| compound | space group | case | method | remark | result |
|---|---|---|---|---|---|
| gas-phase reaction TeH(OtBu) → TeH(OH) + Me2C=CH2 | - | - | PBE0-D3(BJ) | - | absolute value of the TS imaginary frequency 1390 cm^-1; C-H distance of the breaking bond at the TS 1.306 Å; O-C distance of the breaking bond at the TS 2.104 Å; forming O-H bond length in the transition state 1.307 Å |
| reaction Ti(N(CH3)2)2(CH3)Cl* + H* → Ti(N(CH3)2)2Cl* + CH4* on Al-terminated Al3Ti(110) | - | - | harmonic transition-state theory on optB88-vdW//rev-vdW-DF2 | the same calculation in rev-vdW-DF2 missed its lab check on barriers | base-10 logarithm of the per-site forward rate constant in s⁻¹ at 200 °C and unit coverages 5.4; base-10 logarithm of the per-site forward rate constant in s⁻¹ at 300 °C and unit coverages 6.8; base-10 logarithm of the per-site forward rate constant in s⁻¹ at 400 °C and unit coverages 7.9; log10 of the reverse rate constant in s⁻¹ at 300 °C, per site at unit coverages -2.5 |
| β-Si<sub>3</sub>N<sub>4</sub> | P6<sub>3</sub>/m | C<sub>Si</sub>-C<sub>N</sub> associate, charge +1, C1 symmetry, atom: the defect's C nearest to C, with 1 C, 1 N and 2 Si as neighbours | r2SCAN | the structure may be metastable in r2SCAN | maximum eigenvalue of the atom's 3×3 on-site Hessian block (all other atoms frozen) 29.7 eV/Å²; on-site force constant along the intermediate principal axis (all other atoms fixed) 25.7 eV/Å²; self-force constant along the softest principal axis with the rest of the lattice frozen 8.89 eV/Å² |
| bare Mo(110) surface | - | reaction Mo-[C3H7Si]* + MoCl5 → Mo-MoCl4* + [C3H7Si]Cl at a full inhibitor layer of trichloro(propyl)silane (bound by Si(nPr)Cl3 → SiC3H7* + 3 Cl*; 2.0 per nm²), 10 Pa gas pressure, 1.54 nm² cell | transition-state theory on r2SCAN+rVV10 | not checked against measurements; a higher saddle may lie on the way; from a constrained structure, not a true saddle; with estimated vibrations | Arrhenius activation energy of the reaction from the adsorbed state at 400 °C 1.51 eV; log₁₀ of the Arrhenius prefactor for the surface reaction starting from the adsorbed state, in s⁻¹, at 400 °C 13.2; log10 of the first-order rate constant for reaction of the adsorbed species, in s⁻¹, at 400 °C 1.9; log10 of the site-normalized forward reaction rate in s⁻¹ at 400 °C, treating the reaction as irreversible 1.9 |